DFT results

Mg2W3N5 in P-6m2, element: N
functional: r2SCAN, initial state alone
mean initial-state estimate of the N 1s binding energy: 398.38 eV
range of the initial-state estimates of N 1s over the sites: 1.60 eV